{"compound": "rhombohedral TiSiC2", "space_group": "R3m, No. 160", "system": "neutral antisite Si on the Ti sublattice, calculated in a cell of 28 atoms", "method": "PBE", "average outward relaxation of the first-neighbor shell around the defect [Å]": -0.105, "largest host-atom relaxation distance [Å]": 0.134}